Calculated properties

At the HISS+SOC level, ordered W0.5Mo0.5Si1.75Ge0.25 (I4mm, #107) (P = 1.5 GPa) shows a DOS within ~0.4 eV of E_F of 0.056 states/eV per atom.